Calculated properties

compound, symmetry, system, method, remark, result
rhombohedral NbKO3, No. 160, "biaxial ε_∥ = +1.6%, (11-20) plane", r2SCAN, -, calculated band gap E_g 2.77 eV
Nb4B2SnSb, No. 187, -, SevenNet-l3i5 (machine-learned potential), -, formation energy from the elements -0.46 eV/atom
Bi3Mg4K, No. 166, -, PET-MAD-S 1.6 (machine-learned potential), -, C44 18.76 GPa; Voigt-Reuss-Hill Poisson ratio ν_VRH 0.227; longitudinal acoustic velocity (polycrystalline average) 3.278 km s⁻¹; polycrystalline transverse sound velocity 1.948 km s⁻¹; Θ_D (elastic) 201.9 K
AlNi2Fe2, No. 166, -, HSE12s, -, calculated band gap E_g 0.00 eV
ZnCr2, No. 139, -, mBEEF, not the ground state; doubtful, formation energy from the elements 0.34 eV/atom
Sr2SbSnBi, No. 11, -, HISS, -, calculated band gap E_g 0.18 eV
Ti3HfGe2C6, No. 156, -, PBEsol, doubtful, static dielectric constant ε_0 24.5
SnY2CaO6, No. 146, "(10-10) plane strained biaxially by +4.5%, remaining dimensions unchanged", GW (G₀W₀@PBE), -, calculated smallest valence-to-conduction band gap at the same k-point 4.737 eV
AlB2-type ScB2, No. 191, -, AM05, -, mean density of states in a window of roughly ±0.4 eV centred on E_F 0.295 states/eV per atom
Al6CuRh, No. 123, -, PBEsol, -, bulk modulus B 123 GPa
BeMg3SeTe2S, Cm, -, r²SCAN+D3(BJ), doubtful, directional harmonic mean hole mass ⟨1/m_h*⟩⁻¹ 0.616 m0
Al3In3P2Sb4, No. 156, P = 6 GPa, r²SCAN+D3(BJ), doubtful: the gap is so narrow that the bands may be crossed or inverted, calculated band gap E_g 0.08 eV
Au2Ni3AgIn2, C222, -, WC, -, calculated band gap E_g 0.00 eV
Au4CaSb2, No. 166, -, HSE06, -, mean density of states in a window of roughly ±0.2 eV centred on E_F 0.147 states/eV per atom
HgMgSiGeP4, No. 82, -, AM05, -, average electron effective mass 0.83 m0
PbZnGeO4, No. 26, -, r2SCAN, -, average volume per atom 13.1 Å^3/atom
ordered Mg0.5Zn0.5O, No. 156, 3/3 SL, r2SCAN, -, average volume per atom 11.8 Å^3/atom
ordered ZnSe0.75Te0.25, No. 8, -, r2SCAN, -, directional harmonic mean hole mass ⟨1/m_h*⟩⁻¹ 0.316 m0; max. Γ phonon freq. (computed cell) 212.1 cm^-1
stannite-type ZnCu2GeS4, -, -, r2SCAN, -, average volume per atom 18.5 Å^3/atom
YLi2NaSb2, No. 164, -, PBEsol, -, calculated band gap E_g 0.00 eV
GaIn2Ag3Pd3Pt3, No. 35, -, PBEsol, -, a 4.204 Å; length of lattice vector b 12.54 Å; c-axis lattice parameter 7.245 Å; ρ_calc 13.28 g cm⁻³; mean NN distance 2.704 Å
ordered Cd0.5Hg0.5S, No. 26, -, AM05, -, average volume per atom 25.4 Å^3/atom
TiHf2CN2, No. 44, -, r2SCAN, -, mean density of states in a window of roughly ±0.2 eV centred on E_F 0.307 states/eV per atom; direction-averaged ω_p 6.209 eV; directionally averaged resistivity–mean free path product 9.759 10⁻¹⁶ Ω m²
SrLaAgSeTe2, Cmcm, -, PBEsol, -, average volume per atom 29.3 Å^3/atom